We ran transition-state theory on r²SCAN+rVV10 (no better than guessing on published processes) on the initial uptake of RuO4 after the inhibitor pivalic acid (100 Pa; a full layer wherever it stays) on clean TiN(100) slab versus an a-Si3N4 slab with mixed termination (4.3 NH2 + 4.3 NH per nm²) (p_precursor = 10 Pa) (remark: this method missed its lab check on sticking probabilities; first steps on ideal surfaces, not a film's selectivity; one patch of a glass that a learned potential made; the limits are for a further step that takes 1 s or no time; the slab has a lower form; this approach missed its lab check on selectivity; uptake on Si3N4 is rough; uptake on TiN(100) is rough) and found that its lower bound on log₁₀(r_TiN(100)/r_Si3N4) at 150 °C is 7.5 and its upper bound of the log10 uptake-rate ratio of TiN(100) to Si3N4 at 150 °C is 14.2.